{"formula": "gas-phase reaction Al(NMe2)3 + H2O → Al(NMe2)2(OH) + HNMe2", "xc": "CCSD(T)//PBE0-D3(BJ)", "remark": "not checked against measurements; the reactants first form a complex; the barrier from the reactants' complex may be much higher", "single-step enthalpy of the transition state relative to separated reactants at 298 K [kJ mol⁻¹]": -45.9}
{"formula": "the gas-phase reaction Be(NEtMe)2 → BeH(NEtMe) + MeN=CHMe", "xc": "ωB97M(2)//PBE0-D3(BJ)", "remark": "not checked against measurements; the saddle lies below the separated products", "enthalpy of activation, ΔH‡, at T = 298 K for one step [kJ mol⁻¹]": 158.9}
{"formula": "gas-phase reaction Pd(Me-amd)2 + H2O → Pd(OH)(Me-amd) + HMe-amd", "case": "Me-amd: N,N'-dimethylacetamidinato", "xc": "ωB97M(2)//PBE0-D3(BJ)", "remark": "not checked against measurements; the saddle lies below the separated products; the barrier from the reactants' complex may be much higher", "single-step enthalpy of the transition state relative to separated reactants at 298 K [kJ mol⁻¹]": 41.5}
{"formula": "gas-phase reaction Al(NEtMe)3 → AlH(NEtMe)2 + MeN=CHMe", "xc": "ωB97M-V//PBE0-D3(BJ)", "remark": "not checked against measurements", "enthalpy of activation, ΔH‡, at T = 298 K for one step [kJ mol⁻¹]": 153.5, "Gibbs free energy of activation at 298 K and 1 bar (one step) [kJ mol⁻¹]": 156, "Gibbs free energy of activation at 500 K and 1 bar (one step) [kJ mol⁻¹]": 158, "Gibbs free energy of activation at 700 K and 1 bar (one step) [kJ mol⁻¹]": 159}
{"formula": "gas-phase reaction Si(CH3)3(N(C(CH3)(NCH3))(CH3)) → CH3NC(CH3)NCH2 + SiH(CH3)3", "xc": "PBE0-D3(BJ)", "remark": "the same calculation in ωB97M-V missed its lab check on main-group barriers", "ΔH‡ at 298 K for one step [kJ mol⁻¹]": 297.0, "activation entropy ΔS‡ at 298 K, 1 bar, one step [J/(mol K)]": -11}
{"formula": "gas-phase reaction SiCl(CH3)3 + SiH(NH2)3 → SiH(CH3)3 + SiCl(NH2)3", "case": "second reactant: a molecular model of a hydride on nitride; surface modeled: silicon nitride", "xc": "ωB97M-V//ωB97X-D3(BJ)", "remark": "not checked against measurements", "enthalpy barrier at 298 K with respect to the free reactants on the singlet potential energy surface [kJ mol⁻¹]": 141.2}
{"formula": "the gas-phase reaction Mg(OMe)2 + NH3 → Mg(NH2)(OMe) + MeOH", "xc": "CCSD(T)//PBE0-D3(BJ)", "remark": "not checked against measurements; the saddle lies below the separated products; the reactants first form a complex; the barrier from the reactants' complex may be much higher", "single-step enthalpy of the transition state relative to separated reactants at 298 K [kJ mol⁻¹]": -33.3}
{"formula": "the gas-phase reaction CH3CH(CH3)NCCH2 → CH3CHCH2 + CH2CNH", "xc": "PBE0-D3(BJ)//ωB97M-V", "remark": "the same calculation in ωB97M-V missed its lab check on main-group barriers", "ΔH‡ at 298 K for one step [kJ mol⁻¹]": 259.3}
{"formula": "homogeneous gas reaction SiCl4 + SiH3 → SiCl3 + SiH3Cl (abstraction route)", "xc": "PW6B95-D3(BJ)//ωB97X-D3(BJ)", "remark": "the same calculation in ωB97M-V missed its lab check on activation energies", "enthalpy of activation at 298 K (doublet pathway, from separated reactants) [kJ mol⁻¹]": 55.1}
{"formula": "silyl-transfer reaction SiF4 + Si2H6 → SiH3SiF3 + SiH3F in the gas phase", "xc": "PW6B95-D3(BJ)//ωB97X-D3(BJ)", "remark": "not checked against measurements", "enthalpy barrier at 298 K with respect to the free reactants on the singlet potential energy surface [kJ mol⁻¹]": 218.0}
{"formula": "ligand-exchange reaction Si(CH3)3(N(CH3)2) + SiH2Cl2 → SiCl(CH3)2(N(CH3)2) + SiH2ClCH3 in the gas phase", "xc": "PBE0-D3(BJ)//ωB97X-D3(BJ)", "remark": "not checked against measurements", "enthalpy barrier at 298 K with respect to the free reactants on the singlet potential energy surface [kJ mol⁻¹]": 176.7}
{"formula": "exchange reaction MoO2Cl2(g) + SiH2I2(g) → MoO2ClI(g) + SiH2ClI(g)", "xc": "PBE0-D3(BJ)//ωB97X-D3(BJ)", "remark": "not checked against measurements", "enthalpy barrier at 298 K with respect to the free reactants on the singlet potential energy surface [kJ mol⁻¹]": 82.1}